Simulation summary

Compound	Symmetry	System	Functional	Remark	Result
Ti2SiGe	Cmmm	-	DFT-PBEsol	without LO-TO splitting	top zone-centre optical mode 363 cm-1
Li5TaO5	C2/m	-	vdW-DF-cx	-	formation energy -2.5 eV per atom
CsKSb2SSe3	P1	-2.25% biaxial strain in the (001) plane, other dimensions held	DFT (LDA)	-	theoretical electronic band gap 1.4 eV
LiCa2PO	P4/mmm	-	rMS-RPBEl	-	formation energy -1.7 eV per atom
lanthanum yttriate	P-3m1	-	revM06	-	theoretical smallest direct gap 7.302 eV
ZrNb2Mo3	P4/mmm	-	DFT-PBEsol	-	bulk elastic modulus 201 GPa
ZrPtAg2	Cmcm	-	DFT-PBEsol	-	formation energy -0.4 eV per atom
Ta3Ga2B2	Immm	-	PET-OMAD-S (machine-learned potential)	-	Hill shear modulus 105.7 GPa; Young's modulus (Voigt–Reuss–Hill average) 271.5 GPa; max. Γ phonon freq. (computed cell) 831.4 cm-1; ν (Hill average) 0.284; polycrystalline P-wave velocity 5.221 km/s; shear sound speed (polycrystalline) 2.868 km/s
ScHfZr2N	P4/mmm	-	DFT-r2SCAN	-	a-axis lattice constant 4.614 Å; unit-cell edge length c 4.423 Å; theoretical density 7.405 g/cc; mean nearest-neighbour distance 2.447 Å
GaAl7N4As4	R3m	on the lattice of GaAl7N4P4	DFT-PBEsol	-	near-Fermi-level density of states (DOS, window half-width ≈ 0.4 eV) 0.148 states/eV per atom
InGa3BNP4	Cm	-	DFT-HSE06	-	formation energy -0.2 eV per atom
MoRu3Ge2	P4/mmm	-	HSE12s	without LO-TO splitting	top zone-centre optical mode 281 cm-1
Cd3ZnS3Te	Pm	-1% biaxial strain in the (010) plane	Stillinger-Weber (force field)	-	mean atomic volume 25 Å3/atom
ordered CdS0.6Te0.4	Imm2	-	DFT-r2SCAN	-	mean atomic volume 29 Å3/atom
LuMgPO	R-3m	-	DFT-HSE06	-	theoretical smallest direct gap 2.712 eV
Ag2AuIn	P4/mmm	-	DFT-r2SCAN	-	formation energy -0.1 eV per atom